Calculated properties

Sr-Pd-In compound SrPdIn (Pnma, no. 62), (001)-oriented surface, 12.7 Å slab; DFT (r2SCAN); electronic density of states near the Fermi level (within about 0.2 eV) 0.601 states/eV per atom
HfZr3Ni4Au2 (Amm2); DFT (r2SCAN); volume per atom 16 Å3/atom
platinum disulphide (PtS<sub>2</sub>) (P6<sub>3</sub>mc, no. 186), 2D form, 2-layer; MS2 (remark: doubtful); conduction band minimum below the vacuum level 4.7 eV
barium bismuth oxide (BaBiO<sub>3</sub>) (R3, no. 146), neutral V<sub>O</sub> (site 2 of 2), relative to the pure elements, supercell of 30 atoms; DFT (r2SCAN) (remark: doubtful: it includes the strain energy of another functional's geometry); energy of formation 1.3 eV
CdHgTe2 (P3m1), (11-20) surface, 6.9 Å film; HSE03 (remark: doubtful: it includes the strain energy of another functional's geometry); surface formation energy 0.2 J/m^2
Mg-Au-Ag compound Mg<sub>3</sub>Au<sub>2</sub>Ag<sub>2</sub> (R-3m, no. 166); MACE-MPA-0 (machine-learned potential); formation energy from the elements -0.4 eV per atom
rubidium lead bromide Rb<sub>4</sub>PbBr<sub>6</sub> (R-3c, no. 167), neutral V<sub>Br</sub>, 44 atoms/cell; DD-RSH-CAM (remark: doubtful); calculated largest eigenvalue gap in the neighborhood of the Fermi level 2.972 eV
Ge4N4SO (Cm); hybrid DFT (HSE06); mean O–neighbor distance (2 nearest neighbors) 1.756 Å; mean S–neighbor distance (2 nearest neighbors) 2.192 Å
ordered YSc<sub>0.5</sub>In<sub>0.5</sub>N<sub>2</sub>(100) surface (Pmm2, no. 25), 11.9 Å slab; HSEsol; conduction band minimum below the vacuum level 2.0 eV
TaNbAu2 (Cmm2), (010) surface, 4.2 Å film; DFT (r2SCAN); electronic density of states near the Fermi level (within about 0.2 eV) 0.616 states/eV per atom
Sr-Zn-Sn compound SrZnSn<sub>2</sub> (P2<sub>1</sub>/m, no. 11), (010)-oriented surface, 6.8 Å slab; r2SCAN+SOC (remark: doubtful: it includes the strain energy of another functional's geometry); surface formation energy 0.6 J/m^2
magnesium lead selenide MgPb<sub>7</sub>Se<sub>8</sub> (C2/m, no. 12); DFT (PBEsol); hole effective mass m<sub>h</sub>* harmonically averaged over directions 0.240 m_0